Computed values

r2SCAN predicts that CsTiF4 in #63 has a crystallographic density Dx of 3.78 g/cm^3, a signed distance to the hull of all other phases (positive above) of 19 meV per atom and a cohesive energy of 4.99 eV/atom.
r2SCAN gives cadmium(II) hydroxide in #31 a crystallographic density Dx of 4.95 g/cm^3, a signed distance to the hull of all other phases (positive above) of 23 meV per atom and a cohesive energy of 3.42 eV/atom. Experiment gives Cd(OH)2 (phase not stated) a density of 4.79 g/cm³ (288 K, listed as trigonal or amorphous).
r2SCAN predicts that Li2RaZn2O4 in C2/m has a crystallographic density Dx of 6.48 g/cm^3, a signed distance to the hull of all other phases (positive above) of 29 meV per atom and a cohesive energy of 4.07 eV/atom.
r2SCAN gives δ-NiIn in #221 a crystallographic density Dx of 9.54 g/cm^3, a cohesive energy of 3.64 eV/atom and a N(EF) of 0.43 per eV per atom.
r2SCAN predicts that BaHg2In in #225 has a crystallographic density Dx of 9.23 g/cm^3, a signed distance to the hull of all other phases (positive above) of 42 meV per atom, a cohesive energy of 1.83 eV/atom and a N(EF) of 0.50 per eV per atom.
r2SCAN gives ThFeNi4 in #216 a crystallographic density Dx of 10.31 g/cm^3, a signed distance to the hull of all other phases (positive above) of 146 meV per atom, a cohesive energy of 5.04 eV/atom and a N(EF) of 0.45 per eV per atom.
PBE predicts that elpasolite Cs2LiYCl6 in Fm-3m has a crystallographic density Dx of 3.19 g/cm^3, a signed distance to the hull of all other phases (positive above) of 0 meV per atom and a cohesive energy of 3.76 eV/atom. Experiment gives it a density of 3.31 g/cm³.
r2SCAN gives Ho4Sc2O9 in C2/m a crystallographic density Dx of 7.80 g/cm^3 and a signed distance to the hull of all other phases (positive above) of 30 meV per atom.
r2SCAN predicts that SrGdRu4P4 in #123 has a crystallographic density Dx of 7.49 g/cm^3, a signed distance to the hull of all other phases (positive above) of 14 meV per atom, a cohesive energy of 5.52 eV/atom and a N(EF) of 0.42 per eV per atom.
PBE gives EuGa2 in #194 a crystallographic density Dx of 7.14 g/cm^3, a signed distance to the hull of all other phases (positive above) of -33 meV per atom, a cohesive energy of 2.97 eV/atom and a N(EF) of 0.33 per eV per atom.
r2SCAN+rVV10 predicts that Mn3Sb2S6 in #5 has a crystallographic density Dx of 3.99 g/cm^3, a signed distance to the hull of all other phases (positive above) of 48 meV per atom and a cohesive energy of 3.83 eV/atom.
r2SCAN predicts that AlB2-type scandium diboride has a crystallographic density Dx of 3.67 g/cm^3, a signed distance to the hull of all other phases (positive above) of -463 meV per atom, a cohesive energy of 6.37 eV/atom and a N(EF) of 0.28 per eV per atom. Measurements on ScB2 (P6/mmm) find a density of 3.67 g/cm³ (AlB2 type, 298 K).
r2SCAN+U gives Cr3F7 in #63 a crystallographic density Dx of 3.62 g/cm^3 and a signed distance to the hull of all other phases (positive above) of 32 meV per atom.
r2SCAN+rVV10 predicts that CaGeO2(OH)2 in #9 has a crystallographic density Dx of 3.60 g/cm^3, a signed distance to the hull of all other phases (positive above) of -1 meV per atom and a cohesive energy of 4.82 eV/atom.
r2SCAN predicts that Y2BiAlO6 in #36 has a crystallographic density Dx of 6.16 g/cm^3 and a cohesive energy of 6.17 eV/atom.
r2SCAN gives Tl3ScF6 in #12 (ISPIN = 1) a crystallographic density Dx of 7.07 g/cm^3 and a cohesive energy of 4.40 eV/atom.
r2SCAN gives CaS2O6 in #14 a crystallographic density Dx of 2.27 g/cm^3, a signed distance to the hull of all other phases (positive above) of 39 meV per atom and a cohesive energy of 4.70 eV/atom.
r2SCAN predicts that Rb2SnH6 in #225 has a crystallographic density Dx of 3.14 g/cm^3, a signed distance to the hull of all other phases (positive above) of 79 meV per atom and a cohesive energy of 2.15 eV/atom.
r2SCAN+D4 gives (P4)(NH3) in #8 a crystallographic density Dx of 1.51 g/cm^3 and a signed distance to the hull of all other phases (positive above) of 128 meV per atom.
r2SCAN gives TaMn in #166 a crystallographic density Dx of 12.93 g/cm^3, a signed distance to the hull of all other phases (positive above) of 63 meV per atom, a cohesive energy of 5.66 eV/atom and a N(EF) of 0.83 per eV per atom.
PBE gives PbIBr in R-3 a crystallographic density Dx of 3.66 g/cm^3, a signed distance to the hull of all other phases (positive above) of 13 meV per atom and a cohesive energy of 2.67 eV/atom.
r2SCAN predicts that Li3Ti4F18 in #148 has a crystallographic density Dx of 2.23 g/cm^3, a signed distance to the hull of all other phases (positive above) of 42 meV per atom and a cohesive energy of 5.09 eV/atom.
PBE gives Cr2Ta4O13 in #12 a crystallographic density Dx of 5.85 g/cm^3, a signed distance to the hull of all other phases (positive above) of 89 meV per atom and a cohesive energy of 6.81 eV/atom.
r2SCAN predicts that MnPtGa in #46 has a crystallographic density Dx of 11.56 g/cm^3, a signed distance to the hull of all other phases (positive above) of 64 meV per atom, a cohesive energy of 4.51 eV/atom and a N(EF) of 0.34 per eV per atom.